crystal & case & method & remark & result \\
\hline
amorphous HfO2 with 6.7 OH per nm² & HfCl4 adsorbed on a full inhibitor layer of methanesulfonic acid (bound by MeSO3H + OH* → CH3SO3* + H2O; 4.2 per nm²), less one molecule per cell,, 1.19 nm² cell & transition-state theory on HSE06-D3(BJ)//r²SCAN+rVV10 & not checked against measurements; one patch of a glass that a learned potential made; the reference layer relaxed to a lower form; with estimated vibrations & Arrhenius activation energy of molecular desorption at 250 °C 1.30 eV; log10 of the first-order rate constant for molecular desorption in s⁻¹ at 150 °C 2.1; log10 of the first-order rate constant for molecular desorption in s⁻¹ at 250 °C 5.1; log10 of the first-order rate constant for molecular desorption in s⁻¹ at 350 °C 7.1 \\
two-dimensional NbOBr$_{2}$ monolayer with the NbOI$_{2}$-type lattice & under -4% biaxial strain, relaxed from a polar initial structure & DFT (PBEsol) & not checked against measurements; it has no polar well & absolute VBM position (referenced to the vacuum above) -5.630 eV; conduction-band minimum (CBM) measured from the upper-surface vacuum level -4.943 eV \\
bare Ru(0001) & reaction Hf(NMe2)4 → Hf(NMe2)3* + NMe2* (Hf(NMe2)4 = tetrakis(dimethylamido)hafnium) at a full inhibitor layer of hexanethiol (bound by HexSH → C6H13S* + ½ H2; 5.7 per nm²), less one molecule per cell,, 1.57 nm² cell, gas at 10 Pa & transition-state theory on r²SCAN+rVV10 & not checked against measurements; a structure isn't fully relaxed; from a constrained structure, not a true saddle; the final products' energy is unknown; with estimated vibrations & base-10 logarithm of the per-site net rate in s⁻¹ at 150 °C, assuming no competing reactions -74.4; base-10 logarithm of the per-site net rate in s⁻¹ at 250 °C, assuming no competing reactions -61.5; base-10 logarithm of the per-site net rate in s⁻¹ at 350 °C, assuming no competing reactions -52.7 \\
a-Cu$_{80}$N$_{20}$ & formed by rapid cooling of the melt & DFT (PBEsol) & some light atoms bonded to each other; partly a metal with trapped N2 molecules; its elements have begun to separate, so it may depend on the cell's size; not fully relaxed; a learned potential made the glass & density (ρ) 7.47 g/cm3 \\
SiH$_{4}$ adsorbed on the clean β-Ga$_{2}$O$_{3}$(010) surface & intact molecule, surface coverage 0.73 nm^-2 & RPA+rSE@PBEsol//r²SCAN+rVV10 & not checked against measurements; partly dissociated, with a bond stretched by over 18%; the surface is metastable, as it has a lower form; at best metastable, as a reacted form is lower in r2SCAN+rVV10 & adsorption energy (negative if bound) -1.21 eV \\
dissociative ionization of gas-phase SnOBr$_{2}$ by electron impact to give SnBr$_{2}$⁺ + O + 2e⁻ & - & B2GP-PLYP-D3(BJ)//ωB97X-D3(BJ) & not checked against measurements & thermochemical threshold at 0 K 11.86 eV \\
the gas-phase dissociative ionization e⁻ + AsH2(SH) → AsH2⁺ + SH + 2 e⁻ & - & r²SCAN-D4//ωB97X-D3(BJ) & not checked against measurements & thermochemical threshold at 0 K 12.17 eV \\
W at the Σ13 (431)[$\bar{1}$11] STGB in bcc Mo & replacing molybdenum 1.7 Å from the grain-boundary plane, one solute atom for every 1.01 nm² & r2SCAN meta-GGA & this method missed its lab check & segregation energy from substitutional solution in bulk molybdenum (negative when the solute is bound) 0.14 eV \\
gas-phase dissociative electron attachment e⁻ + n-C3F7OCF=CF2 → CF2OCFCF2 + C2F5⁻ & parent molecule: perfluoro(propyl vinyl ether) & B2GP-PLYP-D3(BJ)//ωB97X-D3(BJ) & not checked against measurements & thermochemical threshold at 0 K 1.95 eV \\
Mo(CO)6 adsorbed on a bare RuAl(110) slab & coverage 1.00 per nm², intact & r²SCAN+rVV10 & at best metastable, as a reacted form is lower in r2SCAN+rVV10 & net Bader charge of the adsorbate -2.11 e; change in work function on adsorption (ΔΦ) 0.54 eV \\
amorphous MoO3 with 4.1 OH per nm² (a model of molybdenum's native oxide) & reaction [C4H9S]* + HfCl4 → Cl* + [C4H9S]HfCl3 at a full inhibitor layer of butanethiol (bound by BuSH + OH* → C4H9S* + H2O; 4.1 per nm²), less one molecule per cell,, 1.46 nm² cell, gas at 10 Pa & transition-state theory on rev-vdW-DF2//r²SCAN+rVV10 & not checked against measurements; no saddle was found; one patch of a glass that a learned potential made; the products lie above the transition state; with estimated vibrations & base-10 logarithm of the per-site net rate in s⁻¹ at 150 °C, assuming no competing reactions -2.2; base-10 logarithm of the per-site net rate in s⁻¹ at 250 °C, assuming no competing reactions -0.4; base-10 logarithm of the per-site net rate in s⁻¹ at 350 °C, assuming no competing reactions 0.7 \\
substrate-free ZrO$_{2}$ film 6 cation layers thick, cut parallel to the (110) plane of the tetragonal P42/nmc crystal & planes indexed in a 3.6 × 3.6 × 5.2 Å lattice, strained by +1.5% along both in-plane axes, bare surfaces, constrained to retain its symmetry & one-shot HSE06 on r²SCAN+rVV10 orbitals and geometries & not checked against measurements & bulk energy difference ΔE (equally strained parent crystal minus unstrained monoclinic P21/c) 119.0 meV per cation \\